{"formula": "amorphous InGaZnO4", "case": "In atom (bonded to 4 O; 3.73 Å from the defect) at an O vacancy (charge 0; the missing O was bonded to 2 In and 1 Ga; nearest metals Ga at 1.7 Å, In at 1.9 Å, In at 2.7 Å, In at 3.5 Å and In at 3.6 Å)", "xc": "LAK on r²SCAN geometries", "remark": "such values missed their lab check, which had only other elements; a learned potential made the glass", "quadrupole coupling C_Q of ¹¹⁵In [MHz]": -167}